- cesium lithium aluminum chloride (Cs2LiAlCl6) [#225], +1.5% equibiaxial strain in (111): PET-OMAD-S+D3(BJ) (machine-learned potential) ΔE vs. the undeformed cell 2.088 meV/atom, mean in-plane stress (negative in compression) 0.919 GPa
- Zr2VAl3 [R-3m], -1.2% uniaxial strain along [0001]: PET-OMat-S (machine-learned potential) ΔE vs. the undeformed cell 1.324 meV/atom, applied uniaxial stress (σ > 0 for tension) -1.911 GPa
- AgC2N3 [#62], +2% equibiaxial strain in (001): r2SCAN+rVV10+SOC ΔE vs. the undeformed cell 1.133 meV/atom, mean in-plane stress (negative in compression) 0.650 GPa
- magnesium tin bromide (MgSnBr6) [#148], +1.5% equibiaxial strain in (0001): r²SCAN ΔE vs. the undeformed cell 1.488 meV/atom, mean in-plane stress (negative in compression) 0.526 GPa
- 4H-ZnS, -1% uniaxial strain parallel to [11-20]: LDA ΔE vs. the undeformed cell 0.595 meV/atom, applied uniaxial stress (σ > 0 for tension) -1.026 GPa
- cadmium tin sulfide (CdSnS2) [#12], +1.2% equibiaxial strain in (001): PBEsol ΔE vs. the undeformed cell 2.205 meV/atom, mean in-plane stress (negative in compression) 1.341 GPa
- rhombohedral Sb2Te3 [#166], +3.6% shear deformation between [1-100] and [11-20]: r2SCAN+D3(BJ) ΔE vs. the undeformed cell 3.817 meV/atom, tangential stress 1.037 GPa
- Pb5Se4Te [C2/m], +1.5% uniaxial strain along [001]: BLYP ΔE vs. the undeformed cell 0.979 meV/atom, applied uniaxial stress (σ > 0 for tension) 0.648 GPa
- scandium titanium oxide (Sc4TiO8) [#12], +0.75% equibiaxial strain in (010): PBEsol ΔE vs. the undeformed cell 1.084 meV/atom, mean in-plane stress (negative in compression) 1.909 GPa
- HP3-SiS2, -0.8% equibiaxial strain in (100): SG4 ΔE vs. the undeformed cell 0.719 meV/atom, mean in-plane stress (negative in compression) -0.583 GPa
- sodium zinc arsenide (Na4ZnAs2) [#166], -1.6% equibiaxial strain in (0001): r²SCAN ΔE vs. the undeformed cell 2.473 meV/atom, mean in-plane stress (negative in compression) -0.958 GPa
- zinc-blende HgTe, +2% uniaxial strain parallel to [111]: rSCAN ΔE vs. the undeformed cell 2.239 meV/atom, applied uniaxial stress (σ > 0 for tension) 1.038 GPa
- LuBrI2 [#11], -1.5% equibiaxial strain in (010): r2SCAN+D3(BJ) ΔE vs. the undeformed cell 1.120 meV/atom, mean in-plane stress (negative in compression) -0.344 GPa
- Cs2SrPb2Se4 [C2/m], -1.5% biaxial strain in the (001) plane, other dimensions held: optPBE-vdW ΔE vs. the undeformed cell 2.785 meV/atom, mean in-plane stress (negative in compression) -0.775 GPa
- bcc Mo, +1.6% equibiaxial strain in (111): PET-OMAD-S (machine-learned potential) ΔE vs. the undeformed cell 8.063 meV/atom, mean in-plane stress (negative in compression) 5.315 GPa
- KSnFI2 [P21/m], +3% biaxial strain in the (001) plane: LDA ΔE vs. the undeformed cell 4.445 meV/atom, mean in-plane stress (negative in compression) 0.722 GPa
- indium gallium phosphide (InGa3P4) [#156], -1.2% equibiaxial strain in (10-10): PET-OMat-S (machine-learned potential) ΔE vs. the undeformed cell 3.012 meV/atom, mean in-plane stress (negative in compression) -1.843 GPa
- vanadium cobalt germanide (VCoGe) [#194], -1.6% equibiaxial strain in (0001): AM05 ΔE vs. the undeformed cell 9.122 meV/atom, mean in-plane stress (negative in compression) -7.445 GPa
- ilmenite-type MnNiO3, -3% (0001) biaxial strain, out-of-plane dimension fixed: PET-OMat-S (machine-learned potential) ΔE vs. the undeformed cell 25.80 meV/atom, mean in-plane stress (negative in compression) -14.86 GPa
- In3Al2P2Sb3 [#160], +3% (0001) biaxial strain, out-of-plane dimension fixed: PBEsol ΔE vs. the undeformed cell 19.63 meV/atom, mean in-plane stress (negative in compression) 3.427 GPa
- Mg3ZnO4 [C2/m], +1.6% biaxial strain in the (010) plane: r²SCAN ΔE vs. the undeformed cell 5.486 meV/atom, mean in-plane stress (negative in compression) 5.936 GPa
- Zn2Ge2P2SbAs [#1], +1.6% equibiaxial strain in (001): PBEsol ΔE vs. the undeformed cell 3.692 meV/atom, mean in-plane stress (negative in compression) 1.628 GPa
- La2GeMoO8 [#82], +0.8% equibiaxial strain in (001): SevenNet-0 (machine-learned potential) ΔE vs. the undeformed cell 1.008 meV/atom, mean in-plane stress (negative in compression) 1.434 GPa
- Bi2Ti4O11 [C2/m], +2% biaxial strain in the (001) plane: PBEsol ΔE vs. the undeformed cell 7.876 meV/atom, mean in-plane stress (negative in compression) 5.149 GPa
- BaScGeF [#129], +2% (110) biaxial strain, out-of-plane dimension fixed: SevenNet-0 (machine-learned potential) ΔE vs. the undeformed cell 7.374 meV/atom, mean in-plane stress (negative in compression) 2.234 GPa
- InAl4SbAs4 [#160], -0.5% equibiaxial strain in (11-20): PET-OMAD-S (machine-learned potential) ΔE vs. the undeformed cell 0.505 meV/atom, mean in-plane stress (negative in compression) -0.621 GPa
- GeSi3 [Pmmn], +3% biaxial strain in the (001) plane, other dimensions held: LDA ΔE vs. the undeformed cell 22.41 meV/atom, mean in-plane stress (negative in compression) 5.565 GPa
- Ga2AlBN4 [#111], +0.75% equibiaxial strain in (001): PET-OMAD-S (machine-learned potential) ΔE vs. the undeformed cell 1.169 meV/atom, mean in-plane stress (negative in compression) 2.581 GPa
- HRhS2 [Pmn21], +2% biaxial strain in the (010) plane: rVV10 ΔE vs. the undeformed cell 6.251 meV/atom, mean in-plane stress (negative in compression) 3.022 GPa
- In2BP3 [#119], uniaxial strain ∥ [001]: +3%, transverse dimensions constant: SOGGA ΔE vs. the undeformed cell 8.437 meV/atom, applied uniaxial stress (σ > 0 for tension) 4.595 GPa
- Cs2HfCl4Br2 [#12], +1% equibiaxial strain in (100): optB88-vdW ΔE vs. the undeformed cell 0.639 meV/atom, mean in-plane stress (negative in compression) 0.314 GPa
- vacancy-ordered double perovskite Rb2SnCl6 [#225], uniaxial strain ∥ [001]: +2%, transverse dimensions constant: MACE-MPA-0 (machine-learned potential) ΔE vs. the undeformed cell 0.508 meV/atom, applied uniaxial stress (σ > 0 for tension) 0.262 GPa